{"compound": "defective CaTiO3 in the perovskite structure with 1 O vacancy and 2 Ca-site Na per 8 f.u.", "system": "stress-free P1 cell, most stable ordering found, pseudocubic frame with a ≤ b ≤ c, single-domain state at 0 K, strain held fixed", "method": "PBEsol", "remark": "the same calculation in r2SCAN+rVV10 missed its lab check; the perovskite cell's tilts and polarity may come from its cation order; the cell is polar, so this may be a frozen ferroelectric's response; r2SCAN+rVV10 overestimates undoped CaTiO3's permittivity", "⟨εs⟩": 94.7, "static κ along the a axis": 93.4, "static κ along the b axis": 61.1, "zero-frequency relative permittivity for E ∥ c": 130}
{"compound": "Ca:HfO2, monoclinic P21/c, with Ca on 3.12% of cation sites, compensating V_O on 1.56% and uncompensated V_O on 3.12% of O sites", "system": "fully relaxed, single Hf31CaO61 SQS", "method": "r2SCAN", "remark": "not checked against measurements; the gap is narrow, which makes responses unsure; only r2SCAN+rVV10 found the lowest electronic state", "tr(ε^S)/3 (static, relative)": 23.8, "⟨ε∞⟩": 5.83, "smallest principal component of the clamped static dielectric tensor": 15.4, "intermediate principal static dielectric constant (strain-clamped)": 19.9, "largest principal static εr at constant strain": 36.2}
{"compound": "Pb-alloyed BaTiO3 perovskite with 1 Pb on the Ba sublattice per 8 formula units", "system": "fully relaxed, space group R3m, pseudocubic a ≤ b ≤ c, single-domain response at constant strain, 0 K", "method": "PBEsol", "remark": "the same calculation in r2SCAN+rVV10 missed its lab check; the cell is polar, so this may be a frozen ferroelectric's response", "⟨εs⟩": 72.8, "static κ along the a axis": 72.8, "static κ along the b axis": 72.8, "zero-frequency relative permittivity for E ∥ c": 72.8}
{"compound": "tetragonal (P42/nmc) Hf0.5Zr0.5O2 with Ga on 3.12% of the cation sites, Sc on 3.12% of the cation sites and compensating vacancies on 1.56% of the O sites", "system": "stress-free, one quasi-random Hf15Zr15GaScO63 cell", "method": "PBEsol", "remark": "the same calculation in r2SCAN+rVV10 missed its lab check; the tetragonal cell is distorted, and is tetragonal only on average", "tr(ε^S)/3 (static, relative)": 40.5, "smallest principal component of the clamped static dielectric tensor": 21.0, "intermediate principal static dielectric constant (strain-clamped)": 42.8, "largest principal static εr at constant strain": 57.6}
{"compound": "vacancy-compensated Al-doped Hf0.75Zr0.25O2 (monoclinic, P21/c) with 6.25% Al on cation sites and 1.56% vacancies on O sites", "system": "fully relaxed, single Hf23Zr7Al2O63 SQS", "method": "r²SCAN+rVV10", "tr(ε^S)/3 (static, relative)": 17.4, "smallest principal component of the clamped static dielectric tensor": 14.7, "intermediate principal static dielectric constant (strain-clamped)": 18.0, "largest principal static εr at constant strain": 19.7}
{"compound": "anatase-phase TiO2/ZrO2 superlattice with (100) interfaces", "system": "2 and 2 cation planes in turn, stress-free, space group Pc, the ideal anatase cell's axes, single domain at 0 K and fixed strain", "method": "LDA", "remark": "the same calculation in r2SCAN+rVV10 missed its lab check; its symmetry isn't settled", "⟨εs⟩": 40.4, "static dielectric constant along the stacking direction": 25.8, "static κ along the a axis": 25.8, "static κ along the b axis": 73.6, "zero-frequency relative permittivity for E ∥ c": 21.9}
{"compound": "monoclinic (P21/c) Hf0.5Zr0.5O2 with Ge on 6.25% of the cation sites and Ce on 6.25% of the cation sites", "system": "stress-free, one quasi-random Hf14Zr14Ge2Ce2O64 cell", "method": "r²SCAN+rVV10", "tr(ε^S)/3 (static, relative)": 19.9, "smallest principal component of the clamped static dielectric tensor": 17.0, "intermediate principal static dielectric constant (strain-clamped)": 20.0, "largest principal static εr at constant strain": 22.8}
{"compound": "halite-structure MgO with 4 Y and 2 vacancies on the Mg sublattice per 16 formula units", "system": "stress-free C2 cell, most stable ordering found, pseudocubic frame with a ≤ b ≤ c, single-domain state at 0 K, strain held fixed", "method": "LDA", "remark": "the same calculation in r2SCAN+rVV10 missed its lab check; r2SCAN+rVV10 misses the rise in permittivity seen in real (Be,Mg)O films", "⟨εs⟩": 22.1, "static κ along the a axis": 11.1, "static κ along the b axis": 27.7, "zero-frequency relative permittivity for E ∥ c": 27.7}